Calculated properties

Calculations on NiPS3 (#148) with r2SCAN+rVV10 yield an E(VB) − E(VB−1) in the spin channel of the valence-band maximum of 0.01 eV.